## KLiY2Se4 in Cmcm
r2SCAN+rVV10 results
total magnetic moment per atom: 0.00 Bohr magnetons per atom

## hexagonal Ti-Zn compound Ti$_{2}$Zn in P6$_{3}$/mmc, hexagonal
DFT (PBEsol) results
formation enthalpy: -0.10 eV atom⁻¹

## cubic Ca-Al compound Ca$_{3}$Al in Fm-3m, cubic
DFT (r2SCAN) results
total magnetic moment per atom: 0.00 Bohr magnetons per atom

## monoclinic NaOCN (sodium cyanate) in P2$_{1}$/c, monoclinic
DFT (PBE) results
shear modulus of elasticity: 10 GPa
Young's modulus E: 27 GPa